We ran PBEsol on Sc4In2O (I4/mmm) and found that its bulk modulus is 84 GPa.
When GeHfO3 (R3m, No. 160) is calculated with r2SCAN, the bulk modulus is 134 GPa.
When Cr6AlGe (Pm-3, No. 200) is calculated with PBEsol, the bulk modulus is 239 GPa.
When MnFe2Al3 (P4/mmm) is calculated with PBEsol, the bulk modulus is 175 GPa.
We ran PET-OMat-S (machine-learned potential) on Zn2TiSe2S2 (Fmm2, No. 42) and found that its bulk modulus is 33 GPa.
We ran PET-OMat-S+D3(BJ) (machine-learned potential) on Al2SeS (P2/m, No. 10) and found that its bulk modulus is 31 GPa.
We ran PBEsol on V2Ru3 (I4/mmm, No. 139) and found that its bulk modulus is 267 GPa.
We ran PBEsol on BaLa2O2 (I4/mmm, No. 139) and found that its bulk modulus is 24 GPa.